DFT results

r2SCAN with spin–orbit coupling run on CrGa₄ (space group Im-3m), electrons in the conduction band (remark: The undoped crystal's own electrons and holes change the coefficient by 10 μV/K or more up to 10²⁰ per cm³ at 300 K, up to 10²⁰ at 600 K and up to 10²⁰ at 900 K, and the second set's often at heavier doping and lower temperature too. Those values, of which some even have their sign reversed, hang on the overlap, and on giving electrons and holes the same relaxation time. HSE06 gives these bands no gap) finished: 900 K Seebeck coefficient when doped to 1e+18 carriers per cubic centimeter = 23 μV/K, 900 K Seebeck coefficient when doped to 1e+19 carriers per cubic centimeter = 22 μV/K, 900 K Seebeck coefficient when doped to 1e+20 carriers per cubic centimeter = 11 μV/K, 900 K Seebeck coefficient when doped to 1e+21 carriers per cubic centimeter = -49 μV/K
HSE06 with spin–orbit coupling run on Cu2HgSiTe2Se2 (space group C2), holes finished: 900 K Seebeck coefficient when doped to 1e+18 carriers per cubic centimeter = 486 μV/K, 900 K Seebeck coefficient when doped to 1e+19 carriers per cubic centimeter = 401 μV/K, 900 K Seebeck coefficient when doped to 1e+20 carriers per cubic centimeter = 232 μV/K, 900 K Seebeck coefficient when doped to 1e+21 carriers per cubic centimeter = 119 μV/K
r2SCAN with spin–orbit coupling run on La₂Zn₆Ge₃ (space group P-62m), electrons in the conduction band (remark: The undoped crystal's own electrons and holes change the coefficient by 10 μV/K or more up to 10²¹ per cm³ at 300 K, up to 10²¹ at 600 K and up to 10²¹ at 900 K, and the second set's often at heavier doping and lower temperature too. Those values hang on the overlap, and on giving electrons and holes the same relaxation time. r2SCAN can close a real gap. HSE06 gives these bands no gap) finished: 900 K Seebeck coefficient when doped to 1e+18 carriers per cubic centimeter = -25 μV/K, 900 K Seebeck coefficient when doped to 1e+19 carriers per cubic centimeter = -26 μV/K, 900 K Seebeck coefficient when doped to 1e+20 carriers per cubic centimeter = -34 μV/K, 900 K Seebeck coefficient when doped to 1e+21 carriers per cubic centimeter = -51 μV/K
r2SCAN with spin–orbit coupling run on Sr(ClO₃)₂ (space group Fdd2), hole transport (remark: The holes are so heavy that they may hop rather than move in bands, which the calculation assumes) finished: 900 K Seebeck coefficient when doped to 1e+18 carriers per cubic centimeter = 857 μV/K, 900 K Seebeck coefficient when doped to 1e+19 carriers per cubic centimeter = 658 μV/K, 900 K Seebeck coefficient when doped to 1e+20 carriers per cubic centimeter = 460 μV/K, 900 K Seebeck coefficient when doped to 1e+21 carriers per cubic centimeter = 260 μV/K